* the gas-phase dissociative ionization e⁻ + WCl5(OMe2) → WCl5 + Me2O⁺ + 2 e⁻: ωB97M-V//ωB97X-D3(BJ) (remark: not checked against measurements) 0 K thermochemical limit for the reaction 10.58 eV
* gas-phase electron-impact dissociative ionization Ir(SiH₃)(CO)₄ + e⁻ → SiH₃⁺ + Ir(CO)₄ + 2e⁻: r²SCAN-D4//ωB97X-D3(BJ) (remark: not checked against measurements) 0 K thermochemical limit for the reaction 11.06 eV
* amorphous In-Ga-Zn oxide (In:Ga:Zn = 1:1:4), Zn atom (bonded to 4 O at 1.91 to 2.00 Å), defect-free, quenched sample 2: LAK on r²SCAN geometries (remark: such values missed their lab check; a learned potential made the glass) C_Q(⁶⁷Zn) -19.6 MHz
* interstitial H in amorphous In-Zn-O with an In/Zn atomic ratio of 1/3, 153-atom sample no. 7: DFT (r2SCAN) (remark: a learned potential made the glass; not checked against measurements; the RPA puts such levels lower in energy; the trap may ionise in a larger cell) +1/-1 transition level depth below the conduction band edge, from the global-minimum site of each charge state -1.19 eV
* amorphous In-Zn-O with In:Zn = 1:1, O atom (neighbours Zn at 1.93 Å (which has 4 O), Zn at 1.98 Å (3 O), In at 2.18 Å (5 O), In at 2.44 Å (5 O); 2.83 Å from the defect) at an O vacancy holding two H (charge 0; as two H on metals; the missing O was bonded to 2 In and 1 Zn; nearest metals Zn at 1.9 Å, In at 2.0 Å, In at 2.1 Å, In at 3.1 Å and In at 3.4 Å): HSE06 ΔSCF on r²SCAN geometries (remark: not checked against measurements; a learned potential made the glass; includes a lasting rearrangement of the glass) ΔBE(O 1s) relative to the O mean in the defect-free film 0.07 eV
* amorphous mixed oxide of indium, gallium and zinc in the atomic proportions 3:1:1, O atom (bonded to 2 In, 1 Ga and 1 Zn; 3.13 Å from the defect) at an O vacancy holding one H (charge +1; as H on metal; the missing O was bonded to 2 In and 1 Zn; nearest metals In at 1.8 Å, Zn at 1.9 Å, In at 2.1 Å, In at 3.3 Å and Zn at 3.4 Å): LAK on r²SCAN geometries (remark: such values missed their lab check; a learned potential made the glass; includes a lasting rearrangement of the glass) ¹⁷O C_Q -2.30 MHz
* monoclinic HfO₂ (space group P2₁/c, monoclinic), yttrium dopant on a hafnium site, net spin 2 μB at charge +1 and 1 μB at charge 0: HISS (remark: the same atoms are lower as another defect; from an extrapolated curve; such values missed their lab check) relaxation energy in charge state +1, from the equilibrium geometry of charge state 0 1.35 eV, dimensionless Huang–Rhys coupling constant S for the defect relaxing in charge state +1 from its charge 0 geometry 44
* Ag (space group Fm3̄m, cubic), freestanding 4.03 nm (111) film, 17 atomic layers: DFT (r2SCAN) (remark: not checked against measurements) energy per atom relative to the bulk crystal at 0 K 0.049 eV atom⁻¹, (E − E_bulk)/A at 0 K (A the nominal surface area) 0.91 J/m²
* gaseous CI2, name: diiodomethylene: r²SCAN-D4//ωB97X-D3(BJ) (remark: this method's mean absolute error is over its lab check's limit) ionisation energy (vertical) 8.52 eV
* (101) surface of α-cristobalite SiO₂ with a single-silanol density of 4.9 nm⁻², N atom (in C4H12NOSi; bonded to 2 C and Si; accepting an H bond from O) of the adsorbed product of the step O-SiMe2(NMe2)* + N2O → O-SiMe(NMe2)(OMe)* + N2 (earlier: SiMe2(NMe2)2 binds at O-H and loses NMe2 as HNMe2), coverage 0.61 per nm²: PBEsol ΔSCF on r²SCAN+rVV10 geometries (remark: not checked against measurements; the product may have lower forms) N 1s core-level shift with respect to N bound to 2 C and Si in gaseous bis(dimethylamino)dimethylsilane 1.01 eV
* gas-phase reaction AlMe2(GeH3) → AlMe2 + GeH3: a collision-limit estimate on ωB97M(2)//PBE0-D3(BJ) (remark: not checked against measurements) upper limit of log10 k∞ (k∞ in s⁻¹) at 200 °C -15.7, upper limit of log10 k∞ (k∞ in s⁻¹) at 300 °C -10.0, upper limit of log10 k∞ (k∞ in s⁻¹) at 400 °C -6.1
* amorphous InGaZnO₄, In atom (bonded to 5 O; to 6 O without the defect; 2.52 Å from the defect) at an O vacancy holding one H (charge +1; as H on metal; the missing O was bonded to 1 In, 1 Ga and 1 Zn; nearest metals Ga at 2.0 Å, Zn at 2.0 Å, In at 2.5 Å, Zn at 3.2 Å and In at 3.4 Å): LAK on r²SCAN geometries (remark: such values missed their lab check, which had only other elements; a learned potential made the glass) ¹¹⁵In quadrupolar coupling constant C_Q -153 MHz
* (2×2)-O_hcp/Ru(0001) at θ_O = 0.25, surface Ru atom (bonded to O and 9 Ru, and to Cl of the adsorbate; 1.1 Å below the adsorbate-free surface's top heavy atom; one of 2 alike) beside intact adsorbed MoOCl4, coverage 0.99 per nm²: r²SCAN on r²SCAN+rVV10 geometries (remark: at best metastable, as a reacted form is lower) ground-state q_Bader(Ru) 0.34 e, q_Bader(Ru) with the core hole (hole charge included) 0.01 e
* SiI4 adsorbed on Co/Si-terminated CoSi(100): RPBE//rev-vdW-DF2 (remark: the same calculation in rev-vdW-DF2 missed its lab check; an adsorbate has partly split) E_ad (negative = bound) -1.45 eV, formation energy taking HI(g), SiH₄(g) and H₂(g) as reference states -3.77 eV
* clean TiN(100) surface, reaction [C5H7O2]* + Mo(NtBu)2(NMe2)2 → NMe2* + [C5H7O2]Mo(NtBu)2(NMe2)* (Mo(NtBu)2(NMe2)2 = bis(tert-butylimido)bis(dimethylamido)molybdenum) at a full inhibitor layer of acetylacetone (enol) (bound by Hacac → C5H7O2* + ½ H2; 3.4 per nm²), 1.78 nm² cell, gas at 10 Pa: transition-state theory on optB88-vdW//r²SCAN+rVV10 (remark: not checked against measurements; from a constrained structure, not a true saddle; its electronic state is in doubt; the final products' energy is unknown; with estimated vibrations) log10(net TOF / s⁻¹) at 150 °C, without competing reactions -58.2, log10(net TOF / s⁻¹) at 250 °C, without competing reactions -48.4, log10(net TOF / s⁻¹) at 350 °C, without competing reactions -41.8
* the gas-phase dissociative ionization e⁻ + TaCl2(NH2) → TaCl(NH2) + Cl⁺ + 2 e⁻: B2GP-PLYP-D3(BJ)//ωB97X-D3(BJ) (remark: not checked against measurements; a ground state's spin is unsure) 0 K thermochemical limit for the reaction 17.85 eV
* single Mo adatom on monolayer h-BN, unreacted with the surface: r²SCAN+rVV10 (remark: this method missed its lab check) binding energy relative to the free atom (positive = bound) 0.25 eV
* transition state in the aqueous cleavage of the Ga-N bond of GaCl2(H2O)-NH2 (a cluster model of GaN) by OH⁻, 3 further explicit waters, etchant at 1 mol/L, hydrolysis; at this point: Ga-N breaks: ωB97M-V/SMD//B3LYP-D4 Ga–N(leaving group) Wiberg bond index 0.12, IAO charge on the central Ga atom 1.03 e, q_IAO(leaving N) -0.83 e
* the aqueous cleavage of the Si-O bond of Si(CH3)2(OH)-OSiH3 (a cluster model of a low-k organosilicate) by HF with H3O⁺, 3 further explicit waters, etchant at 1 mol/L, its parts already together, direct path with no adduct: ωB97M-V/SMD//B3LYP-D4 (remark: this method missed its lab check) ΔE_el(separated reactants → reactant complex) -43.8 kJ mol⁻¹, electronic energy of the transition state relative to the separated reactants (Si-F forms, Si-O breaks and 3 H transfers) 14.5 kJ/mol, electronic energy of the exit-channel complex relative to the separated-reactant asymptote -60.0 kJ mol⁻¹
* product complex for the gas-phase abstraction reaction MoF₅ + CH₃ → MoF₄ + CH₃F, triplet: PW6B95-D3(BJ)//ωB97X-D3(BJ) (remark: not checked against measurements) H_rel (298 K, separated reactants as zero) -134.8 kJ mol⁻¹
* Ge in place of one Si atom 2.3 Å below the Mo/Si-terminated tetragonal MoSi2(110) surface: rev-vdW-DF2 (remark: this method missed its lab check on pure metals) Ge_Si defect formation energy with chemical potentials from solid Ge and solid Si 0.68 eV, seg. energy (ref. like site at depth 4.5 Å, negative favors this site) 0.06 eV
* Ge(110), with one H on each top Ge atom, etch step (*Ge)(*GeH)2GeCl + HCl(g) → (*Ge)(*GeH)GeCl2 + *GeH2 (HCl breaking the Ge-Ge chain bond), 1.36 nm² cell: HSE06-D3(BJ)//r²SCAN+rVV10 (remark: its k-points omit Γ, so the gap may be too wide) theoretical initial thin-slab band gap including surface states 2.47 eV, highest occupied level of the slab relative to the vacuum level before reaction -5.37 eV, slab conduction band minimum (CBM) including surface states, relative to vacuum, before reaction -2.90 eV, theoretical post-step slab gap (thin slab, incl. surface states, free of gaseous products) 2.12 eV, slab HOMO energy vs. vacuum after reaction, with any gas-phase product removed -5.54 eV, position of the slab's lowest empty electronic level after the step and loss of any gaseous product (vacuum level set to zero) -3.42 eV
* amorphous In-Ga-O with In:Ga = 1:1, O atom (of a hydroxyl; neighbours In at 2.13 Å (which has 5 O), In at 2.26 Å (6 O), In at 2.56 Å (6 O); H at 0.979 Å; 0.98 Å from the defect) at interstitial H (charge -1; as a hydroxyl; nearest metals In at 2.7 Å, In at 2.7 Å, Ga at 2.9 Å, In at 3.0 Å and In at 3.0 Å): DFT (r2SCAN) (remark: such values missed their lab check; a learned potential made the glass; metals trap two of the electrons, and in HSE06 such forms are almost never as stable as charge +1) ¹⁷O C_Q -5.26 MHz, EFG tensor asymmetry 0.48
* SiCl₂F₂* dissociation into SiClF₂* and Cl* on the Si-terminated C49-TiSi₂(021) surface (a < c < b): r²SCAN+rVV10//rev-vdW-DF2 (remark: not checked against measurements) reaction energy with each species adsorbed separately -1.20 eV